Calculated properties

RuCoSi2 (space group P21, no. 4) was studied in PBE, where its net moment equals 0.2 μB per atom. The (11-20) face of ordered Mg0.5Cd0.5Se (space group P3m1, no. 156) (4.3 Å thick film) was studied in PBEsol, where its ionization potential equals 6.2 eV.